Crystal & Space group & System & Functional & Remark & Result \\
\hline
OH-terminated amorphous InGaZnO$_4$ (6.9 OH nm⁻²) & - & band of the O-H stretch of weakly hydrogen-bonded OH bonded to Ga (one mode per cell) at the reacting site before the step O-H* + TiCl4 → O-TiCl3* + HCl, in-plane cell area of 1.2 nm² & r²SCAN+rVV10 & such values missed their lab check in r2SCAN+rVV10; one small patch, and a learned potential made the glass & ω$_{harm}$ 3688 cm^-1; harmonic frequency with H replaced by D 2685 cm^-1 \\
bare, unpassivated (10$\bar{1}$0) AlN & - & C atom (in C3H8N; bonded to 3 H and N) of reacted Hf(NEtMe)4 (split into C9H24HfN3 (on Al and N) and C3H8N (on Al)), coverage 0.59 × 10¹⁴ cm⁻² & r²SCAN on r²SCAN+rVV10 geometries & other products may be lower & ground-state Bader charge of C 0.33 e; final-state Bader charge of C, including the core-hole charge -0.78 e; gain in QTAIM electron population of the adsorbate due to the core hole (exaggerates the charge transfer) 0.16 \\
α-cristobalite SiO$_2$(101) slab bearing 4.9 single silanols (≡Si-OH) per square nanometer of surface & - & band of the O-H stretch of weakly hydrogen-bonded OH bonded to Si (one mode per cell) at the reacting site before the step Y-O-H* + HfCl4 → Y-O-HfCl3* + HCl (earlier: YCp3 binds at O-H and loses Cp as CpH, then H2O replaces the grafted group's Cp with OH, releasing CpH (twice)), in-plane cell area of 1.6 nm² & rev-vdW-DF2 & one OH had gained or lost an atom beforehand, which the equation doesn't show & d$_{avg}$ of the bonds involved in the stretching mode 0.982 Å \\
bare anatase TiO$_2$(101) slab & - & ordered monolayer of the carboxylic acid C7HF5O2 (R-COOH → RCOO* + H*, R = pentafluorophenyl, H* on a surface anion), 2.58 molecules/nm², 1 per cell & rev-vdW-DF2 & - & average number of bonds anchoring the adsorbate to the surface 2 per molecule; mean bond length between adsorbate O and surface Ti 2.09 Å \\
cubic Y2O3 & Ia-3 & Sb on Y's site, in its lowest form at each charge & HSE06 & not checked against measurements & V$_{rel}$ (q = 0) 2.4 Å³; slope of the defect formation energy versus biaxial strain in the (001) plane (tensile positive) for charge state 0 -23 meV/%; minimum ∂E$_{form}$/∂ε over orientations, uniaxial tension along [110] with lateral relaxation, charge state 0 -11 meV/%; highest slope of formation energy vs. tensile strain among defect orientations, uniaxial stress along [110], charge 0 -8 meV/% \\
CH3F adsorbed on Si-terminated HfSi(210) (axes b < c < a) & - & - & rev-vdW-DF2 & - & nearest surface Hf distance from adsorbate F 2.33 Å; maximum C–H bond distance in the adsorbate 1.10 Å; d(C–F) in the adsorbate 1.44 Å \\
monoclinic hafnia & P2$_1$/c & Cu–Ca defect pair (Cu$_{i}$–Ca$_{Hf}$), spin-1/2 center with charge +2 and roughly C1 symmetry & PBEsol on HSE06 geometries & - & total spin-up minus spin-down population of the Ca atoms 0.01 electrons; total spin-up minus spin-down population of the Cu atoms 0.00 electrons; total spin-up minus spin-down population of the Hf atoms -0.03 electrons; total spin-up minus spin-down population of the O atoms 1.02 electrons \\
the reaction SiH2I* → SiH2* + I* on Si-terminated Mo5Si3(110) & - & - & r²SCAN+rVV10//rev-vdW-DF2 & the same calculation in rev-vdW-DF2 missed its lab check & energy barrier for the surface reaction from the adsorbed initial state 0.44 eV \\
wurtzite gallium nitride & - & Be–Zn defect pair (Be$_{i}$–Zn$_{Ga}$), charge +1, atom: Zn with 4 N at 1.91 to 2.16 Å and 1 Be at 2.23 Å, part of the defect & PBEsol ΔSCF on r²SCAN geometries & such values missed their lab check, which had only other elements & Zn 2p XPS chemical shift vs. Zn on the Ga site (q = -1) 1.52 eV \\
ZB gallium arsenide & - & Zn–Si defect pair (Zn$_{Ga}$–Si$_{As}$), charge -1, spin 1/2, about C3v symmetry, nucleus: Ga with 1 Si at 2.38 Å and 3 As at 2.46 to 2.49 Å, 2.38 Å from the atom with the most spin, mean of 3 alike & HSE06 & - & local spin population from Voronoi analysis 0.014 electrons; local s-channel spin population (PAW-sphere projection) -0.001 electrons; p contribution to the site's PAW-sphere spin magnetisation 0.003 electrons; d contribution to the site's PAW-sphere spin magnetisation 0.008 electrons \\
Pca2₁ Hf$_{0.5}$Zr$_{0.5}$O$_2$ with 12.5% Ti on the cation sites & - & (111) thin film, in-plane biaxial strain 0%, one Hf$_{14}$Zr$_{14}$Ti$_4$O$_{64}$ quasirandom supercell, homogeneous ferroelectric switching along the polar/spacer layer-exchange path & LDA & the same calculation in r2SCAN+rVV10 missed its lab check; another path to the same state is lower; real films switch at far lower fields & intrinsic coercive field from the maximum slope of the switching path, forward 13.4 MV/cm; intrinsic coercive field from the maximum slope of the switching path, backward 12.9 MV/cm \\
one Cl atom on a free-standing h-BN sheet, one layer thick, with a Stone–Wales bond-rotation defect & - & as landed from below on the face-asymmetric relaxed defect (upper side defined) & r²SCAN+rVV10 & bonds of the sheet break open; new bonds form within the sheet; the atom heals the defect & guest height above the sheet's central plane -2.57 Å; net atomic charge of Cl from Bader analysis -0.31 e; local moment of Cl in the PAW sphere 0.50 Bohr magnetons; d$_{min}$(guest Cl–sheet N) 2.55 Å; greatest distance by which a membrane atom is displaced 1.05 Å; total magnetization 1 Bohr magnetons \\
Ni atom at a Σ9 [1$\bar{1}$0] asymmetric tilt boundary with (111)/($\bar{1}$$\bar{1}$5) boundary planes in fcc Cu & - & 1 solute atom per 1.00 nm² & r2SCAN & this method missed its lab check & lowest segregation energy, referenced to a substitutional site in bulk Cu (negative values favour segregation) 0.00 eV \\
reactant complex (RC) for the ligand-exchange reaction Si(CH$_3$)$_3$(OCH$_3$) + Al(CH$_3$)$_3$ → Si(CH$_3$)$_4$ + Al(CH$_3$O)(CH$_3$)$_2$ in the gas phase & - & S = 0 & ωB97X-D3(BJ) & - & silicon–oxygen distance for the bond that the reaction cleaves 1.71 Å; Mayer bond order (MBO) of the Si–O bond cleaved during the reaction 0.87; aluminum–carbon distance for the bond that the reaction cleaves 1.98 Å; Mayer bond order (MBO) of the Al–C bond cleaved during the reaction 1.04; r(Si–C) for the bond made in the reaction 3.71 Å; Mayer bond order of the new Si–C bond made by the reaction 0.00 \\
elementary step SiH$_2$Cl$_2$* → SiHCl$_2$* + H* on TaSi$_2$(10$\bar{1}$2) (Si termination) with N(CH$_3$)$_2$ pre-adsorbed at 3.9 per nm² & - & in-plane cell area 1.53 nm² & optB88-vdW//rev-vdW-DF2 & the same calculation in rev-vdW-DF2 missed its lab check on clean surfaces' barriers; the layer rearranges into a higher form than its reference, and a lower one may exist; getting through the layer probably has a higher barrier & transition-state energy referenced to the vapour-phase reactant -0.08 eV \\
bare Co(0001) & - & reaction H2O → OH* + H* (dissociative adsorption), 0.84 nm² cell & r²SCAN+rVV10 & this method missed its lab check on barriers & energy barrier measured from the adsorbed state 0.74 eV; saddle-point energy relative to the separated reactants 0.20 eV; backward reaction barrier 1.65 eV \\